DFT results

[DFT-LDA] bilayer of GaSe-type Ga2SSe (Se-Ga-Ga-S from the bottom) on HfS2 in AbC AccA stacking, stacking written from the bottom layer up, anion sites capitalized, lattice mismatch fully accommodated by strain (remark: not checked against measurements): VBM relative to the vacuum level above = -6.198 eV, vacuum-aligned CBM (top-side vacuum reference) = -5.549 eV
[DFT-LDA] an antiparallel bilayer of GaSe-type AlSe on SnS2 in AbC BaaB stacking, sites lettered from the bottom, anions in capitals, strained to a common lattice (remark: not checked against measurements): VBM relative to the vacuum level above = -6.001 eV, vacuum-aligned CBM (top-side vacuum reference) = -5.413 eV
[rev-vdW-DF2 with spin-orbit coupling] AbA BcB-stacked Janus bilayer MoSSe (Se-Mo-S/S-Mo-Se), +4% in-plane biaxial strain, sites labeled bottom to top, uppercase for anions and lowercase for cations (remark: not checked against measurements): absolute Γ-point VBM position (referenced to the vacuum above) = -4.743 eV, proportion of the valence-band-edge state localised in layer 1 from the bottom = 46 %, proportion of the valence-band-edge state localised in layer 2 from the bottom = 54 %, conduction band minimum at K relative to the top vacuum level = -4.527 eV, CBM weight on layer 1 from the bottom = 100 %, CBM weight on layer 2 from the bottom = 0.00 %
[HSE06 on r²SCAN+rVV10 geometries] SnS2 monolayer supported on a polar α-In2Se3-like Al2Se3 monolayer, (1×1) on (1×1), polar sheet strained to be commensurate, its out-of-plane polarisation away from the SnS2 stacked on its six-fold coordinated side (remark: not checked against measurements): VBM energy at 0.17 of the Γ→M path referenced to the vacuum level above = -6.923 eV, proportion of the valence-band-edge state localised in layer 1 from the bottom = 100 %, proportion of the valence-band-edge state localised in layer 2 from the bottom = 0.00 %, CBM at M vs. vacuum (top surface) = -4.965 eV, CBM weight on layer 1 from the bottom = 8 %, CBM weight on layer 2 from the bottom = 92 %
[optB86b-vdW] bilayer of BiTeI (I-Bi-Te from the bottom) on BiTeI (Te-Bi-I from the bottom) in AbC AbC stacking, stacking order: bottom → top, anions: uppercase (remark: not checked against measurements): VBM relative to the vacuum level above = -5.653 eV, vacuum-aligned CBM (top-side vacuum reference) = -4.203 eV
[HSE06 on r²SCAN+rVV10 geometries] SnSSe (S-Sn-Se from the top) on SnS2 in the AbC AbC stacking, stacking written from the bottom layer up, anion sites capitalized, lattice mismatch fully accommodated by strain (remark: not checked against measurements): absolute Γ-point VBM position (referenced to the vacuum above) = -6.779 eV, proportion of the valence-band-edge state localised in layer 1 from the bottom = 0.00 %, proportion of the valence-band-edge state localised in layer 2 from the bottom = 100 %, CBM at M vs. vacuum (top surface) = -5.278 eV, CBM weight on layer 1 from the bottom = 88 %, CBM weight on layer 2 from the bottom = 12 %
[HSE06 on r²SCAN+rVV10 geometries] monolayer HfSSe on monolayer ZrS2, Se-Hf-S from the bottom, in AbC BcA stacking, stacking written from the bottom layer up, anion sites capitalized, lattice mismatch fully accommodated by strain (remark: not checked against measurements): absolute Γ-point VBM position (referenced to the vacuum above) = -6.322 eV, proportion of the valence-band-edge state localised in layer 1 from the bottom = 0.00 %, proportion of the valence-band-edge state localised in layer 2 from the bottom = 100 %, CBM at M vs. vacuum (top surface) = -5.055 eV, CBM weight on layer 1 from the bottom = 86 %, CBM weight on layer 2 from the bottom = 14 %
[optB86b-vdW] a parallel bilayer of CdI2-type ZnCl2 on GaS in AbbA BcA stacking, sites lettered from the bottom, anions in capitals, strained to a common lattice (remark: not checked against measurements): VBM relative to the vacuum level above = -6.342 eV, vacuum-aligned CBM (top-side vacuum reference) = -3.838 eV
[DFT-LDA] an antiparallel bilayer of MgBr2 on ZrSe2 in AbC AcB stacking, sites lettered from the bottom, anions in capitals, strained to a common lattice (remark: not checked against measurements): VBM relative to the vacuum level above = -5.539 eV, vacuum-aligned CBM (top-side vacuum reference) = -5.228 eV
[r²SCAN+rVV10] AP-stacked CdI2-type ZnBr2-on-SnS2 bilayer in the AbC BaC registry, stacking written from the bottom layer up, anion sites capitalized, lattice mismatch fully accommodated by strain (remark: not checked against measurements): VBM energy at 0.32 of the Γ→M path referenced to the vacuum level above = -7.082 eV, proportion of the valence-band-edge state localised in layer 1 from the bottom = 96 %, proportion of the valence-band-edge state localised in layer 2 from the bottom = 4 %, CBM at M vs. vacuum (top surface) = -5.132 eV, CBM weight on layer 1 from the bottom = 99 %, CBM weight on layer 2 from the bottom = 1 %
[r²SCAN+rVV10] ZrS2 monolayer supported on a polar α-In2Se3-like Al2Se3 monolayer, (1×1) on (1×1), polar sheet strained to be commensurate, its out-of-plane polarisation away from the ZrS2 stacked on its six-fold coordinated side (remark: not checked against measurements): VBM energy at 0.20 of the Γ→M path referenced to the vacuum level above = -6.740 eV, proportion of the valence-band-edge state localised in layer 1 from the bottom = 99 %, proportion of the valence-band-edge state localised in layer 2 from the bottom = 1 %, CBM at M vs. vacuum (top surface) = -5.306 eV, CBM weight on layer 1 from the bottom = 2 %, CBM weight on layer 2 from the bottom = 98 %
[DFT-LDA] ZrSSe/SnSe2 heterobilayer (top/bottom) in AbC/BaC stacking, upper layer S-Zr-Se bottom to top, stacking written from the bottom layer up, anion sites capitalized, lattice mismatch fully accommodated by strain (remark: not checked against measurements): VBM relative to the vacuum level above = -6.074 eV, vacuum-aligned CBM (top-side vacuum reference) = -5.506 eV